Computed values

According to r2SCAN, an Al atom inserted into amorphous MgSiO$_3$ (charge state +3, averaged over cells) (remark: a learned potential made the glass) has a Q$_{Bader}$(Al) at the initial minimum of the migration path of 2.59 e, a N↑ − N↓ in the initial state of migration of 0 μ_B, a distance from Al to its nearest atom at the start of migration of 1.76 angstrom and a host strain energy at the start of the migration path of 7.84 eV. At the RPBE//r2SCAN+rVV10 level, the reaction SiCl4(g) → SiCl3* + Cl* (dissociative adsorption; SiCl3 goes to the C atom and Cl to the Si atom) at an atom of a step's edge and a top atom bonded to it (bare Si and bare C) on otherwise hydrogen-terminated 4H-SiC(000$\bar{1}$) surface with steps one bilayer high (A = 2.62 nm² per surface cell) (remark: not checked against measurements) shows a precursor-state adsorption energy before reaction (negative = bound) of 0.24 eV and a reaction energy relative to the separated reactants of -1.92 eV. At the B2GP-PLYP-D3(BJ)//ωB97X-D3(BJ) level, the gas-phase dissociative ionization e⁻ + SiMeBr3 → SiBr3⁺ + CH3 + 2 e⁻ (remark: not checked against measurements) shows a thermodynamic threshold (T = 0 K) of 11.32 eV. At the harmonic transition-state theory on r2SCAN+rVV10//rev-vdW-DF2 level, the reaction SiH2Cl2* → SiH2Cl* + Cl* on Co/Si-terminated CoSi(100) precovered with 8.5 Cl per nm² (in-plane cell area 1.17 nm²) (remark: the same calculation in rev-vdW-DF2 missed its lab check on clean surfaces' barriers; the surface itself rearranges; the layer rearranges into a higher form than its reference, and a lower one may exist; the slab's lower magnetic state isn't used) shows a log10 of the reverse rate constant in s⁻¹ at 300 °C, per site at unit coverages of 4.7. At the scalar-relativistic r2SCAN level, the chromium–antimony neutral-atom pair in isolation (minimum-energy electronic state among those found) shows a HOMO eigenvalue at an interatomic distance of 2.2 Å of -5.27 eV and a HOMO eigenvalue at an interatomic distance of 2.4 Å of -5.14 eV. At the ωB97X-D3(BJ) level, the first-order saddle point along the gas-phase oxidative-addition pathway from Mo(CO)5 + CH4 to MoH(CH3)(CO)5 (singlet path) shows a length of the breaking C–H bond of 1.89 angstrom, a Mayer bond order of the scissile carbon–hydrogen bond of 0.18, a bond-forming Mo···C distance of 2.34 angstrom, a Mayer bond order (MBO) of the Mo–C bond being formed of 0.81, a bond-forming Mo···H distance of 1.69 angstrom and a Mayer bond order (MBO) of the Mo–H bond being formed of 0.65. According to RPBE//rev-vdW-DF2, tetragonal OV$_8$ in P4$_2$/mnm, No. 136 (remark: not checked against measurements; open d shells are described poorly without a U) has a heat of formation of -0.4 eV atom⁻¹. At the HISS level, a-Al$_2$O$_3$/a-InGaZn$_4$O$_7$ interface with a nearby oxygen vacancy (within a-Al$_2$O$_3$, 1.9 Å beyond interface 1, first shell of 4 Al) (remark: one site in one model; shallow levels aren't counted; a lower structure may be missing) shows a lowest-formation-energy charge state across the whole amorphous InGaZn$_4$O$_7$ band gap of 2 e. At the r2SCAN+rVV10 level, the reaction Hf(CH3CN)* + 4 Cl* → Hf vacancy + HfCl4(CH3CN)(g) at a top Hf atom (originally bonded to 4 O and 3 Cl) on Cl-terminated m-HfO$_2$($\bar{1}$11) (9.2 Cl nm⁻²) (surface area of 1.31 nm² per cell) (remark: not checked against measurements; includes the strain of a crowded layer; may include a rearrangement of the surface) shows a ΔE$_{des}$ of the etch product of 2.08 eV. At the r2SCAN-D4//ωB97X-D3(BJ) level, the reaction CF$_3$CF$_2$CHF$_2$(g) → CHF$_2$CFCF$_3$(g) + F(g) (parent molecule: 1,1,1,2,2,3,3-heptafluoropropane) (remark: not checked against measurements) shows a bond dissociation energy (BDE) at 0 K of 4.81 eV. At the B3LYP-D4/C-PCM level, the first transition state in the aqueous oxidation of the Si-H bond of SiH(GeH3)F-H (a cluster model of SiGe) by peracetic acid (3 further explicit waters, etchant at 1 mol/L, multistep oxidation; at this point: Si-O forms and H transfer) shows a silicon–hydrogen separation along the bond to the leaving group of 1.481 angstrom, an absolute value of the imaginary frequency of 214 cm⁻¹, a d(Si–O) of the forming bond of 2.060 angstrom and a ∠(incoming group···central atom–leaving group) of 86 degrees. According to DD-PBE0 on HSE06 geometries, a missing Si atom next to B at the Si position (VSi–BSi) in zinc-blende GeSi (an ordered alloy, charge -1, spin 1, about Cs symmetry, nucleus: Si with 4 Ge at 2.40 to 2.43 Å, 5.74 Å from the atom with the most spin, mean of 2 alike) has an atomic spin population (Voronoi partitioning) of 0.058 electrons.